Task: estimate the DFT-PBEsol result for La3Ni4InGa [Cm].
Answer: mean Ga–neighbor distance (5 nearest neighbors) 2.468 Å and mean In–neighbor distance (5 nearest neighbors) 2.637 Å

Q: What does DFT-r2SCAN give for Ga3Al3Ag2Ca2 [C2]?
A: The mean Ga–neighbor distance (5 nearest neighbors) is 2.639 Å and the mean Al–neighbor distance (5 nearest neighbors) is 2.685 Å.